Calculated properties

Crystal	System	Theory	Outward normal displacement of O at t = 4.45 fs [Å]	Outward normal displacement of O at t = 9.51 fs [Å]	Outward normal displacement of O at t = 15.72 fs [Å]	Outward normal displacement of O at t = 22.21 fs [Å]	Outward normal displacement of O at t = 31.15 fs [Å]	Outward normal displacement of O at t = 43.15 fs [Å]
α-quartz SiO2(0001) with 9.7 geminal silanols per nm²	recoil ejection of O from the surface, 12.93 eV O recoil perpendicular to and away from the surface, site 1.51 Å below the outermost atom, 2 O–Si surface bonds, cell area 1.44 nm², 0 K, one run	r2SCAN molecular dynamics	0.54	1.06	1.58	2.01	2.51	3.04